DFT results

GdSeF (P4/nmm) / HSE / theoretical VBM–CBM gap 1.8 eV
InGa3Te4 (P63mc), temperature: 600, bands: hse06, doping: 19 / Boltzmann transport with scattering in proportion to the density of states (r2SCAN's bands fitted to HSE06's, with spin-orbit coupling) / n-type Seebeck coefficient S (10¹⁹ cm⁻³, 600 K, DOS-proportional scattering) -276 μV K⁻¹ / S (p = 10¹⁹ cm⁻³, T = 600 K, 1/τ ∝ DOS) 211 μV K⁻¹
O6Re2Sb (C2/c) / r²SCAN / V/N 12 A^3/atom
LaMgO6SrTa (Pc) / r²SCAN / shear elastic modulus 83 GPa / Young's modulus E 210 GPa
Ba4Cu2O7 (P21/c) / r2SCAN+U / lattice thermal conductivity along the a axis at 300 K from the Boltzmann transport equation with r2SCAN+U 3.91 W/mK / r2SCAN+U phonon thermal conductivity in the b direction at 300 K from the Boltzmann transport equation 3.82 W/mK / κ_L along c at 300 K (r2SCAN+U, phonon BTE) 3.88 W/mK / maximum directional κ_L at 300 K from the r2SCAN+U phonon Boltzmann transport equation 3.94 W/mK / phonon mean free path at 50% cumulative lattice thermal conductivity at 300 K (BTE, r2SCAN+U) 54.8 nm / directionally averaged isotopically pure lattice thermal conductivity κ_lat at 300 K from the Boltzmann transport equation with r²SCAN+U 3.89 W/mK
SnSi3O8 (Immm) / r²SCAN / net spin moment 0.0 μB/atom
BaNiF4 (Cmc21) / r2SCAN+U / maximum zone-center phonon frequency without the nonanalytic correction 503 cm^-1 / relative contribution of the strongest band to the total infrared intensity 23 % / band strength A of the most intense infrared absorption 301 km/mol per formula unit / total IR intensity per unit volume 14.85 km/mol per Å³ / frequency of the most intense IR-active mode 230 cm^-1
Ga2Ir3Sr (P6/mmm) / r²SCAN / average interband ε_2 from 800 to 2500 nm 39.9 / ⟨σ_abs⟩/V over the 700–1350 nm band for a small sphere in H₂O 3.3 μm² per μm³ / ⟨σ_abs⟩/V over the 400–700 nm band for a small sphere in H₂O 24.2 μm² per μm³
CsF6MgV (Imma), temperature: 300 / Boltzmann equation in the hybrid HSE06 / average phonon broadening relative to mode frequency at 300 K from the BTE with the HSE06 hybrid functional 4.04 % / relative coherence contribution to the lattice thermal conductivity at 300 K (BTE, HSE06) 31.28 %
O2Sc2Sr(103) surface (I4/mmm) / r2SCAN+rVV10 / work function Φ 3.0 eV
Y3GaO6 (R-3), temperature: 300 / r²SCAN / κ_ph ∥ c (300 K, BTE, r2SCAN) 7.48 W/mK
Ca2O4Si (Imma) / HSE / theoretical minimum direct band gap 5.60 eV
KIn2Sb2 (P63/mmc) / r2SCAN+rVV10 / shear elastic modulus 12 GPa / Young's modulus E 32 GPa
Mo7Ta (Im-3m), spin-orbit: if heavy / the Boltzmann equation for a metal (r2SCAN, scaled by Ziman's formula, with PBEsol's spin-orbit correction) / resistivity due to phonon scattering at 77 K, calculated with Ziman's formula 0.54 micro-ohm cm
CuIn2LiSe4 (I-4) / r²SCAN / V/N 25 A^3/atom
VW3 (Fm-3m) / the bands' velocities (r2SCAN, with PBEsol's spin-orbit correction) / ω_p (r2SCAN + SOC correction, if any) 6.41 eV
Ruddlesden-Popper Ba2O4Sn(001) surface / r²SCAN / IP 3.8 eV
C3Hf8N2 (C2/m) / r²SCAN / width of the energy window where the principal components of Re ε differ in sign 0.00 eV / C* value in CIELAB colour space 5 / CIE L* 75.4 / a* (CIE 1976 L*a*b*) -1 / CIE b* 5 / smallest eigenvalue of the plasma frequency tensor 2.62 eV
GeNa2O5Ti (P4/nmm), temperature: 300, mass of: Na, mass: 6.0 / Boltzmann equation in r2SCAN, with Na's mass set to 6 / r²SCAN BTE mode-averaged phonon linewidth normalized by frequency at 300 K with mass substitution on one element 14.85 %
Sc2BiSb (R-3m) / r²SCAN / bulk elastic modulus 67 GPa
In2IrO6 (P42/mnm) / r²SCAN / E_f -1.3 eV atom⁻¹
CoFe8O16Zn3 (Cm) / r2SCAN+U / site magnetic moment (max.) 4.00 Bohr magnetons / J_s 0.00 T / magnetic energy difference ΔE = E_other − E_FM (lowest-energy other order) -76 meV per magnetic atom
In3GaP4 (P-43m), (210) surface / r2SCAN+rVV10 / surface energy σ 0.6 J/m²
rutile TiO2 (P42/mnm), gap: own, wavelength: 633, pitch: 285, height: 316 / Meep, on r2SCAN / efficiency η of a metalens zone (λ = 633 nm) 79.9 %
Pb4SnTl4 (I4/mmm) / r2SCAN+rVV10 / transport spin polarisation P_t (negative for minority spin) 0.00 % / root-mean-square Fermi speed ⟨v_F²⟩^(1/2) 10.15 10⁵ m/s / smallest principal value of the plasma frequency tensor 5.74 eV / resistivity scaling figure of merit ρ_0 × λ 15.6 10⁻¹⁶ Ω m² / ρλ along the best axis 14.6 10⁻¹⁶ Ω m² / resistivity scaling figure of merit ρ_0 × λ (worst axis) 16.1 10⁻¹⁶ Ω m²
As2Li4NiO8 (P21/c) / r2SCAN+U / bulk elastic modulus 53 GPa
CInNb2 MAX phase / r²SCAN / line resistivity at 8 nm linewidth and 300 K (square cross-section, r2SCAN with any spin-orbit coupling correction) 32.7 micro-ohm cm / electron Drude lifetime τ_D at T = 300 K from r2SCAN, with spin–orbit correction if any 11.3 fs / phonon-limited resistivity at 77 K from the Ziman formula (r2SCAN, including any spin-orbit correction) 2.82 micro-ohm cm / ω_p (r2SCAN + SOC correction, if any) 4.24 eV / temperature coefficient of the phonon-limited resistivity at 300 K (r2SCAN, with any spin-orbit correction) 0.402 % per K / resistivity anisotropy ρ_max/ρ_min (r2SCAN, with any spin-orbit correction) 2.03
O3TaZn (P-31m) / HSEsol / net spin moment 0.0 μB/atom
Al4O8Ti (C2/m) / Boltzmann equation in r2SCAN / relative coherence contribution to the lattice thermal conductivity at 300 K (BTE, r2SCAN) 3.57 % / highest-to-lowest directional ratio of lattice thermal conductivity κ_l at 300 K obtained by solving the BTE with r2SCAN force constants 2.91 / smallest eigenvalue of the κ_L tensor at 300 K (r2SCAN-BTE) 10.59 W/mK / average frequency-normalised phonon linewidth at 300 K (Boltzmann transport, r2SCAN) 1.34 % / Tr(κ_L)/3 at 300 K from DFT (r2SCAN) and the Boltzmann transport equation 18.84 W/mK / r²SCAN κ_l,avg at T = 300 K and grain size d = 20 nm 7.93 W/mK
As3Sr2Zn2 (C2/m) / ensemble Monte Carlo (on r2SCAN's valleys corrected by HSE06) (remark: with couplings borrowed from higher states) / relative decrease in electron velocity between the peak-velocity field and twice that field 11 % / maximum of the electron velocity–field curve 0.81 10⁷ cm/s / E-field to attain 90% of max. electron velocity 30 kV/cm / MC-simulated electron mobility μ_n along the applied field 380 cm²/Vs / average electron energy at 20 kV/cm 0.062 eV / electron ⟨v⟩ over the first 50 nm travelled at F = 20 kV/cm 0.54 10⁷ cm/s
Pb3Se24Tb14 (C2) / r2SCAN, of the electrons alone, at long wavelengths / birefringence magnitude 0.048 / refractive index (RI) 3.074
AlCNSi (Pmn21) / r²SCAN / E_f -0.9 eV atom⁻¹